Computed values

- CoGaTi2 in P4/mmm, (110) face, film 7.8 angstroms in thickness: r2SCAN meta-GGA work function Φ 4.23 eV
- TaRhCu2Ni2 in Imm2: rMS-RPBEl E_form -0.20 eV atom⁻¹
- ordered Si0.75Ge0.25S in C2: SCAN (remark: doubtful: it includes the strain energy of another functional's geometry) formation energy referenced to the Imma phases of SiS and GeS 2.681 meV/atom
- chalcopyrite AgGaS2 in I-42d, Pt substituting for Ga, 1 in 8: DFT-LDA (remark: doubtful: the moment doesn't fit the electron count, so bands are partly filled on this k-mesh) total spin magnetic moment of the cell 0.502 Bohr magnetons, maximum site-projected spin moment 0.167 Bohr magnetons